Simulation summary

formula, symmetry, functional, result, observed
NaTeO2Br, P21/m, DFT (r2SCAN), volume 20.1 Å³/atom, -
Bi2HgF12, P-1, r2SCAN+rVV10, "electrons per atom (filled shells, F 2p) 5.5; band centre from the valence band top (filled shells, F 2p) -1.72 eV", -
CsRbFe2Se4, C2, r2SCAN+rVV10, hole mass (at 12° from c) 0.63 m_e; hole mass (along b) 1.1 m_e; hole mass (at 12° from the normal to the bc plane) 4.2 m_e, -
Ca3La2Pd2, C2/m, DFT (r2SCAN), field gradient Vzz (La) 3.45 ×10²¹ V/m²; field gradient's asymmetry (La) 0.50; quadrupole coupling size (La) 17.2 MHz; highest NQR line (La) 3.59 MHz; field gradient Vzz (Pd) -11.4 ×10²¹ V/m²; field gradient's asymmetry (Pd) 0.47, -
C13H8O3S, C2/c, r2SCAN+rVV10, "electrons per atom (filled shells, C 2p) 2.8; band centre from the valence band top (filled shells, C 2p) -4.33 eV; electrons per atom (filled shells, H 1s) 0.7; band centre from the valence band top (filled shells, H 1s) -5.20 eV; electrons per atom (filled shells, O 2p) 4.7; band centre from the valence band top (filled shells, O 2p) -2.85 eV", -
K2ZrO3, Pnma, DFT (r2SCAN), shear modulus 25.0 GPa; Young's modulus 64.4 GPa; Poisson ratio 0.29; density 3.38 g/cm³; hydrostatic bulk modulus 48.8 GPa; universal anisotropy index 1.2, "density 3.3 g/cm³ (single crystal, X-ray density, X-ray diffraction)"
Mg2Cu2Zn, C2/c, DFT (r2SCAN), reflectance (450 nm) 73 %; reflectance (550 nm) 79 %; reflectance (633 nm) 80 %; reflectance (650 nm) 81 %, -
orthorhombic I, Cmce, r2SCAN+rVV10, calculated least direct gap slope with log volume -0.55 eV; hydrostatic bulk modulus 12.6 GPa, "bulk modulus 8.4 GPa (isothermal, piston-cylinder compression)"
CaPb2As2O6, C2/m, DFT (r2SCAN), field gradient Vzz (As) -23.9 ×10²¹ V/m²; field gradient's asymmetry (As) 0.52; quadrupole coupling size (As) 180 MHz; highest NQR line (As) 93.9 MHz, -
Ni3AuAs8, R-3, DFT (r2SCAN), permittivity at 633 nm (ε1) 14; permittivity at 633 nm (ε2) 37, -
TiPd9In2, P4/mmm, DFT (r2SCAN), absorption of a small sphere in water (400 to 700 nm) 12 μm²/μm³; absorption of a small sphere in water (700 to 1350 nm) 3.2 μm²/μm³, -
WNiIr2, I4/mmm, DFT (r2SCAN), mean Bader basin volume (W) 12.4 Å³; mean Bader basin volume (Ni) 10.2 Å³; mean Bader basin volume (Ir) 16.1 Å³, -